Simulation summary

At the PBE level, intermetallic Ru₃Ni (Cmc2₁) (-1% uniaxial strain along [001]) shows a maximum first-shell bond length around nickel of 2.689 Å and an average strain perpendicular to the loading direction of 0.266 %.

According to PBE, intermetallic FePtPdNi (Pmmm) (at 8 GPa) has a maximum first-shell bond length around nickel of 2.694 Å and a relative volume variation of -3.705 %.

According to PBE, the hafnium cobalt nickel silicide Hf₂CoNi₂Si₄ (Imm2) has a maximum first-shell bond length around nickel of 2.788 Å.

At the PBE level, CoNiGeSi (P2₁) (-0.8% biaxial strain in the (001) plane) shows a maximum first-shell bond length around nickel of 2.925 Å and an out-of-plane strain ε⊥ for the (001) orientation of 0.913 %.